DFT results

Formula  Theory  Remark  Result
Fd-3m Si(100) on I4/mmm Ba2ZrS4(001)  r2SCAN+rVV10  -  work of separation 0.905 J/m²; shortest distance across 2.18 Å; interface dipole 1.74 eV
tetragonal Cr₅B₃(112)/trigonal Ti₂O(101̄0) interface  r2SCAN+rVV10  -  work of separation 5.37 J/m²; shortest distance across 2.11 Å; contact potential 1.48 eV
cubic MgTe₂(110)/cubic ZnSe(110) interface  r2SCAN+rVV10  -  work of separation 0.464 J/m²; shortest distance across 2.63 Å; interface dipole -0.280 eV
Ir(111)/ZnO(112̄0)  r2SCAN+rVV10  this method failed a lab check: a work of adhesion's change between two substrates  work of separation 1.61 J/m²; work of adhesion (at most twice the metal's surface energy) 1.61 J/m²; contact angle 117 degrees
monoclinic Nb₂Se(001)/rhombohedral BaSiF₆(101̄0) interface  r2SCAN+rVV10  this method failed a lab check: work of separation  work of separation 0.356 J/m²
Pna21 CdP2(100) on F-43m BeSe(110)  r2SCAN+rVV10  -  work of separation 0.758 J/m²; shortest distance across 2.26 Å; interface dipole -0.740 eV
tetragonal NbP(101)/tetragonal CoSn₂(101) interface  r2SCAN+rVV10  -  work of separation 2.15 J/m²; shortest distance across 2.17 Å; contact potential 0.143 eV
rhombohedral AgInO₂(011̄2)/cubic SrTiO₃(110) interface  r2SCAN+rVV10  -  work of separation 1.19 J/m²; shortest distance across 1.88 Å; interface dipole -0.00666 eV
tetragonal Ta₃B₂(111)/orthorhombic Bi₂GeO₅(110) interface  r2SCAN+rVV10  this method failed a lab check: work of separation  work of separation 3.34 J/m²
Cu(001)/BaO-ended BaSnO₃(001)  r2SCAN+rVV10  this method failed a lab check: a work of adhesion's change between two substrates  work of separation 0.700 J/m²; work of adhesion (at most twice the metal's surface energy) 0.703 J/m²; contact angle 131 degrees
cubic BP(110)/cubic RuSi(110) interface  r2SCAN+rVV10  -  work of separation 2.76 J/m²; shortest distance across 2.02 Å; interface dipole -0.0821 eV
hexagonal Cr₂AlC(0001)/hexagonal Ti₃Al(0001) interface  r2SCAN+rVV10  -  work of separation 5.47 J/m²; shortest distance across 2.70 Å; contact potential 0.319 eV
Fd-3m ZnCr2O4(100) on F-43m AlAs(100), fit 2  r2SCAN+rVV10  -  work of separation 2.81 J/m²; shortest distance across 1.77 Å; interface dipole 0.209 eV
cubic HfN(100)/cubic AlAs(110) interface  r2SCAN+rVV10  this method failed a lab check: work of separation  work of separation 1.49 J/m²
orthorhombic LaOS(201)/cubic SrS(100) interface  r2SCAN+rVV10  -  work of separation 0.689 J/m²; shortest distance across 2.39 Å; interface dipole 0.445 eV
cubic LuS(100)/tetragonal Fe₂B(211) interface  r2SCAN+rVV10  -  work of separation 2.47 J/m²; shortest distance across 2.40 Å; contact potential -2.26 eV